Calculations on the band of the Si-H stretch of SiH bonded to three Si (mixed with the antisymmetric Ge-H stretch of GeH3 bonded to Ge; 2 modes per cell) at the reacting site after the step Ge2H6(g) → GeH3* + GeH3* (at two bonded surface atoms (bare Ge and bare Ge)) on Si(110) surface with all other sites capped by H (1.3 nm² cell) with DFT-PBEsol (remark: not checked against measurements; the product may have lower forms; rough, from few k-points) yield an IIR per cell (in-plane, x + y) of 180 km/mol.

Calculations on the band of the Hf-Cl stretch of Cl bonded to Hf (the lower in wavenumber of 2 such; one mode per cell) at the reacting site after the step N-H* + HfCl4 → N-HfCl3* + HCl on β-Si₃N₄(101̄0) with surface densities of 4.5 nm⁻² for NH₂ and 4.5 nm⁻² for NH (1.3 nm² cell) with DFT-PBEsol (remark: not checked against measurements; the product may have lower forms; less sure, as it couples to atoms that were held) yield an infrared band strength per cell for out-of-plane polarisation of 0.9 km/mol.

With rev-vdW-DF2, we obtain for the band of the O-C stretch of CH2 bonded to C and O (mixed with the rock of CH3 bonded to C; the 2nd highest in wavenumber of 3 such; one mode per cell) at the reacting site after the step O-H* + Hf(OEt)4 → O-Hf(OEt)3* + EtOH on α-cristobalite SiO2(101) with 4.9 single silanols per nm² (1.6 nm² cell) (remark: not checked against measurements; the product may have lower forms) an infrared band strength per cell for out-of-plane polarisation of 0.1 km/mol.

Calculations on the band of the symmetric C-H stretch of CH3 bonded to Si (3 modes per cell) at the reacting site after the step SiMe3(NMe2) → SiMe3* + NMe2* on Ru(0001), with a quarter layer of O in hcp hollows (2×2) (1.0 nm² cell) with DFT-PBEsol (remark: not checked against measurements; the product may have lower forms) yield an infrared band strength per cell for out-of-plane polarisation of 3.9 km/mol.

Calculations on the band of the antisymmetric C-H stretch of CH3 bonded to Si (6 modes per cell) at the reacting site before the step O-SiMe3* + AlMe3 → O-AlMe2* + SiMe4 (earlier: SiMe3(NMe2) binds at O-H and loses NMe2 as HNMe2) on hydroxylated α-Al2O3(0001), with 15.3 bridging OH per nm² (1.4 nm² cell) with rev-vdW-DF2 (remark: not checked against measurements) yield an infrared band strength per cell for out-of-plane polarisation of 30 km/mol.

Calculations on the band of the antisymmetric deformation of CH3 bonded to C (6 modes per cell) at the reacting site before the step O-SiH2(NHtBu)* + H2O → O-SiH2(OH)* + tBuNH2 (earlier: SiH2(NHtBu)2 binds at O-H and loses NHtBu as tBuNH2) on InGaZnO₄ (amorphous, surface OH: 6.9 nm⁻²) (1.2 nm² cell) with rev-vdW-DF2 (remark: not checked against measurements; one small patch, and a learned potential made the glass) yield an infrared band strength per cell for out-of-plane polarisation of 11 km/mol.

Calculations on the band of the O-H stretch of hydrogen-bonded OH bonded to two Hf (the 2nd highest in wavenumber of 3 such; one mode per cell) at the reacting site after the step O-H* + TiCl4 → O-TiCl3* + HCl on (1̄11) facet of monoclinic HfO₂ hydroxylated to 2.3 terminal and 2.3 bridging OH sites per nm² (1.3 nm² cell) with r2SCAN+rVV10 (remark: not checked against measurements; the product may have lower forms) yield an infrared band strength per cell for out-of-plane polarisation of 17 km/mol.